A Pt(Ni) center (next to 10 Cu and 2 Ni) in monoclinic Ni5Cu7 (space group C2/m) (1 in 15) was studied in r2SCAN, where its substitution energy equals -0.61 eV. Within HSE12s, a Ca(Mg) center in tetragonal MgRh2Pt (space group P4/mmm) (1 in 8) is found to have a N(E) within ~0.4 eV of EF of 0.479 states/eV per atom. A V(Pt) (q = 0) center in hexagonal CaPtGa (space group P-6m2) (36-atom cell) was studied in r2SCAN, where its N(E) within ~0.4 eV of EF equals 0.535 states/eV per atom. A (110)-oriented film of Ta3Pt4 (about 7 Å thick, with Nb for the outermost Ta) was studied in PBEsol, where its N(E) within ~0.2 eV of EF equals 0.652 states/eV per atom. Within r2SCAN+D3(BJ)-ATM, monoclinic ZrTiTe3 (010) (space group P21/m) (9.5 Å film) is found to have a surface formation energy of 0.79 J m⁻². Within PBEsol, orthorhombic Ti2Pd3 (110) (space group Cmcm) (13.3 Å film) is found to have an E_vac − EF of 3.99 eV. Within PBEsol, a (010)-oriented film of SrMg5In6 (about 7 Å thick ({110} on the underlying tetragonal axes), with Ga for the outermost In) (remark: doubtful) is found to have a N(E) within ~0.2 eV of EF of 0.497 states/eV per atom. Within HSE06, trigonal Zn2InSb2 (11-20) (space group P-3m1) (4.3 Å film) is found to have a calculated band gap of 0.00 eV. Within v2-sregTM, a V(Ni) (q = 0) center in cubic TaRhNi4 (space group F-43m) (24-atom cell) is found to have a N(E) within ~0.4 eV of EF of 1.179 states/eV per atom. A V(Pt) (q = 0) center in rhombohedral PtPd3In4 (space group R-3m) (32-atom cell, from the pure elements) was studied in r2SCAN, where its E_form equals 1.02 eV. Within PBEsol, S substituting for N in La9In3N2 (space group P-3m1) (1 in 4) is found to have a N(E) within ~0.4 eV of EF of 0.933 states/eV per atom. Within HSE06, tetragonal Cs2GeCl4Br2 (100) (space group I4/mmm) (11.1 Å film) is found to have a calculated band gap of 3.14 eV. Within PET-OMat-S (machine-learned potential), tetragonal TiV3Mo8 (space group P-4m2) is found to have an E_f of 0.27 eV/atom. monoclinic Ag4Zn2Ga5 (001) (space group C2/m) (12.6 Å film) was studied in PBEsol, where its E_vac − EF equals 4.51 eV. An O(C) center in hexagonal Si3C (space group P-6m2) (1 in 8) was studied in PBEsol, where its N(E) within ~0.4 eV of EF equals 0.147 states/eV per atom. The (10-10) surface of CaScSe2 (space group R-3m) (6.8 Å film) was studied in PBEsol, where its N(E) within ~0.2 eV of EF equals 0.809 states/eV per atom.